Calculated properties

Compound & Symmetry & System & Theory & IP [eV] \\
\hline
Bi2Sr4O & I4mm, tetragonal & (100)-oriented surface, 5.0 Å film & LDA & 2.06 \\